Formula & Symmetry & System & Method & Result \\
\hline
θ-Al2O3 & C2/m & +2% uniaxial strain along [001] & mBJ & mean electron mass 0.43 m_e \\
SnGeTe4 & Cmmm & - & PBE & density of states within about 0.2 eV of the Fermi level 0.888 states/eV per atom \\
In2AuSb3 & Imm2 & - & PBE+rVV10L & density of states within about 0.2 eV of the Fermi level 0.453 states/eV per atom \\
CdZnTe2 & Cm & +3% biaxial strain in the (001) plane, other dimensions held & optB88-vdW & mean electron mass 0.06 m_e \\
CaPbPt3O8 & R3m & - & LDA & calculated band gap 0.29 eV \\
WMo2GeSi5 & Cm & uniaxially strained by -3.6% along [010], zero transverse strain & r²SCAN & density of states within about 0.2 eV of the Fermi level 0.075 states/eV per atom; energy relative to the unstrained cell 28.09 meV/atom; uniaxial stress, positive in tension -19.03 GPa \\
SrMnInF7 & C2/c & - & PBE+U & largest spin moment on one atom 4.660 μB \\
WTiSi4 & Cmme & - & PBEsol & energy of formation -0.49 eV/atom \\
Hf4ZrC5 & I4/mmm & +1.5% biaxial strain in the (001) plane & r²SCAN & density of states within about 0.2 eV of the Fermi level 0.111 states/eV per atom; energy relative to the unstrained cell 9.447 meV/atom; mean in-plane stress, positive in tension 8.116 GPa \\
TiSn2S3Se3 & P3m1 & +2.4% equibiaxial strain in (0001), other strain components zero & PBE+D3(BJ) & hole mass (harmonic mean over directions) 0.780 m_e; energy relative to the unstrained cell 10.76 meV/atom; mean in-plane stress, positive in tension 3.282 GPa \\
Ge2As2Te5 & P-3m1 & at 3 GPa & HSE06 & calculated smallest direct gap 0.254 eV \\
Ge2ZrTiO6 & I4mm & - & r2SCAN+rVV10 & hole mass (harmonic mean over directions) 0.655 m_e \\